[PBE] SnSi₄C₅ [R3m, no. 160], +1% biaxial strain in the (0001) plane: length of lattice vector a = 3.225 Å, lattice constant c = 39.34 Å, ρ_calc = 4.092 g cm⁻³, mean nearest-neighbour (NN) spacing = 1.916 Å, shortest Si nearest-neighbour distance = 1.854 Å, maximum first-shell Si–neighbour separation r_max = 1.962 Å